First-principles data

crystal	space group	system	functional	result
AgCuF4	P21/c	-	r2SCAN+rVV10	volume 11.8 Å3/atom
HfPtCu	Cmcm	compare: elements	DFT-PBEsol	V_PBEsol 16.14 Å3/atom; PBEsol formation energy -0.759 eV/atom